First-principles data

monoclinic Cl1 N1 Sr1 (C2/m, #12) by r²SCAN+rVV10 → D$_{calc}$ 3.36 g/cc, cohesion energy 4.39 eV atom⁻¹, electronic DOS g(E$_{F}$) 0.197 per eV per atom
RbNa2 (Imma) by DFT-PBEsol → D$_{calc}$ 1.39 g/cc, electronic DOS g(E$_{F}$) 0.56 per eV per atom
RbMoOCl5 (Imm2) by r²SCAN+rVV10 → D$_{calc}$ 2.72 g/cc, decomposition energy ΔE$_{d}$ (compound minus competing phases) 44 meV atom⁻¹, cohesion energy 3.56 eV atom⁻¹
BiMg2GaTe2 (P63/mmc) by rev-vdW-DF2 → D$_{calc}$ 4.65 g/cc, decomposition energy ΔE$_{d}$ (compound minus competing phases) 214 meV atom⁻¹, electronic DOS g(E$_{F}$) 0.28 per eV per atom
rhombohedral Ag1 Co1 F6 K2 (R$\bar{3}$, #148) by r²SCAN+rVV10 → D$_{calc}$ 4.22 g/cc, decomposition energy ΔE$_{d}$ (compound minus competing phases) -9 meV atom⁻¹, cohesion energy 3.96 eV atom⁻¹
orthorhombic tungsten(VI) dioxydiiodide (WO$_{2}$I$_{2}$) (Imm2, #44) by r²SCAN+D4 → D$_{calc}$ 6.29 g/cc, decomposition energy ΔE$_{d}$ (compound minus competing phases) -28 meV atom⁻¹ [measured: WO2I2 (phase not stated): density = 6.39 g/cm³]
Li7BaZn4 (P-3m1) by DFT (r2SCAN) → D$_{calc}$ 3.07 g/cc, cohesion energy 1.67 eV atom⁻¹, electronic DOS g(E$_{F}$) 0.423 per eV per atom
TmHg6Tl (P-6m2) by DFT (r2SCAN) → D$_{calc}$ 13.33 g/cc, decomposition energy ΔE$_{d}$ (compound minus competing phases) 44 meV atom⁻¹, electronic DOS g(E$_{F}$) 0.43 per eV per atom
trigonal Bi2 Te1 (P$\bar{3}$m1, #164) by DFT (r2SCAN) → D$_{calc}$ 8.33 g/cc, decomposition energy ΔE$_{d}$ (compound minus competing phases) 5 meV atom⁻¹, cohesion energy 2.43 eV atom⁻¹, electronic DOS g(E$_{F}$) 0.04 per eV per atom
tetragonal Cl4 Cs1 I1 (I4/mcm, #140) by rev-vdW-DF2 → D$_{calc}$ 2.98 g/cc, decomposition energy ΔE$_{d}$ (compound minus competing phases) 33 meV atom⁻¹ [measured: Cl4 Cs1 I1 (phase not stated): density = 3.374 g/cm³]
orthorhombic Ni1 Si3 Zr1 (Cmmm, #65) by DFT (r2SCAN) → D$_{calc}$ 5.20 g/cc, decomposition energy ΔE$_{d}$ (compound minus competing phases) -1 meV atom⁻¹, cohesion energy 5.50 eV atom⁻¹, electronic DOS g(E$_{F}$) 0.20 per eV per atom
orthorhombic dimagnesium titanate (Mg$_{2}$TiO$_{4}$) (Imma, #74) by DFT (r2SCAN) → D$_{calc}$ 3.56 g/cc, decomposition energy ΔE$_{d}$ (compound minus competing phases) 23 meV atom⁻¹, cohesion energy 5.92 eV atom⁻¹ [measured: Mg2TiO4 (Fd-3m): density = 3.52 g/cm³ (single crystal, synthetic octahedral crystals, specific gravity)]
Sr6PdPt (Fm-3m) by DFT-PBE → D$_{calc}$ 3.13 g/cc, decomposition energy ΔE$_{d}$ (compound minus competing phases) 165 meV atom⁻¹, cohesion energy 2.65 eV atom⁻¹, electronic DOS g(E$_{F}$) 0.56 per eV per atom
β-SrCN2 (R-3m) by DFT-PBEsol → D$_{calc}$ 3.14 g/cc
monoclinic F8 Si1 Sn2 (C2, #5) by rev-vdW-DF2 → D$_{calc}$ 4.43 g/cc
InBr (Fm-3m) by optB86b-vdW → D$_{calc}$ 4.55 g/cc, decomposition energy ΔE$_{d}$ (compound minus competing phases) 42 meV atom⁻¹ [measured: InBr (Cmcm): density = 4.98 g/cm³]
dolomite-type MgCd(CO3)2 (R-3) by DFT (r2SCAN) → D$_{calc}$ 4.14 g/cc, decomposition energy ΔE$_{d}$ (compound minus competing phases) -6 meV atom⁻¹, cohesion energy 5.37 eV atom⁻¹
triclinic B2 O5 Zn2 (P$\bar{1}$, #2) by DFT (r2SCAN) → D$_{calc}$ 4.45 g/cc, decomposition energy ΔE$_{d}$ (compound minus competing phases) 53 meV atom⁻¹, cohesion energy 5.44 eV atom⁻¹
orthorhombic perovskite yttrium orthocobaltite by DFT (r2SCAN) → D$_{calc}$ 6.37 g/cc, decomposition energy ΔE$_{d}$ (compound minus competing phases) -9 meV atom⁻¹
hexagonal Ga2 P2 Sr1 (P6$_{3}$/mmc, #194) by DFT (r2SCAN) → D$_{calc}$ 4.29 g/cc, decomposition energy ΔE$_{d}$ (compound minus competing phases) 12 meV atom⁻¹, cohesion energy 3.64 eV atom⁻¹
hexagonal Li2 Si1 Zn1 (P6$_{3}$/mmc, #194) by r²SCAN+rVV10 → D$_{calc}$ 2.88 g/cc, decomposition energy ΔE$_{d}$ (compound minus competing phases) -39 meV atom⁻¹, cohesion energy 2.74 eV atom⁻¹, electronic DOS g(E$_{F}$) 0.09 per eV per atom
orthorhombic B1 K1 Na2 O3 (Pmmn, #59) by DFT (r2SCAN) → D$_{calc}$ 2.58 g/cc, decomposition energy ΔE$_{d}$ (compound minus competing phases) -20 meV atom⁻¹, cohesion energy 4.68 eV atom⁻¹
defect stannite zinc selenogallate by DFT (r2SCAN) → D$_{calc}$ 5.14 g/cc, decomposition energy ΔE$_{d}$ (compound minus competing phases) 8 meV atom⁻¹, cohesion energy 3.23 eV atom⁻¹ [measured: ZnGa2Se4 (defect chalcopyrite (uncertain)): density = 5.21 g/cm³]
orthorhombic indium antimony telluride (In$_{3}$SbTe$_{2}$) (Immm, #71) by r²SCAN+rVV10 → D$_{calc}$ 6.92 g/cc, decomposition energy ΔE$_{d}$ (compound minus competing phases) 43 meV atom⁻¹, cohesion energy 2.94 eV atom⁻¹, electronic DOS g(E$_{F}$) 0.27 per eV per atom
hexagonal Au1 Ba6 In1 N2 (P$\bar{6}$m2, #187) by DFT (r2SCAN) → D$_{calc}$ 5.63 g/cc, decomposition energy ΔE$_{d}$ (compound minus competing phases) 34 meV atom⁻¹, cohesion energy 3.36 eV atom⁻¹, electronic DOS g(E$_{F}$) 0.65 per eV per atom
tetragonal Al1 Au1 Br2 I4 (I4/mcm, #140) by r²SCAN+rVV10 → D$_{calc}$ 5.71 g/cc, decomposition energy ΔE$_{d}$ (compound minus competing phases) 314 meV atom⁻¹, cohesion energy 2.29 eV atom⁻¹, electronic DOS g(E$_{F}$) 0.56 per eV per atom
cubic Ag5 Yb1 (F$\bar{4}$3m, #216) by DFT (r2SCAN) → D$_{calc}$ 10.03 g/cc, cohesion energy 2.89 eV atom⁻¹, electronic DOS g(E$_{F}$) 0.539 per eV per atom
triclinic F4 Ga1 Hg1 (P$\bar{1}$, #2) by DFT (r2SCAN) → D$_{calc}$ 6.28 g/cc, cohesion energy 3.49 eV atom⁻¹
trigonal Ba2 La1 Sb2 (P$\bar{3}$m1, #164) by r²SCAN+rVV10 → D$_{calc}$ 4.51 g/cc, decomposition energy ΔE$_{d}$ (compound minus competing phases) 162 meV atom⁻¹, cohesion energy 4.01 eV atom⁻¹
hexagonal Al2 As2 Sr1 (P6$_{3}$/mmc, #194) by r²SCAN+rVV10 → D$_{calc}$ 3.94 g/cc, decomposition energy ΔE$_{d}$ (compound minus competing phases) 47 meV atom⁻¹, cohesion energy 3.93 eV atom⁻¹
half-Heusler ScAuSn by DFT (r2SCAN) → D$_{calc}$ 8.87 g/cc, decomposition energy ΔE$_{d}$ (compound minus competing phases) -167 meV atom⁻¹, cohesion energy 4.42 eV atom⁻¹
orthorhombic Br4 Hg1 Li2 (Pmn2$_{1}$, #31) by DFT-PBEsol → D$_{calc}$ 4.45 g/cc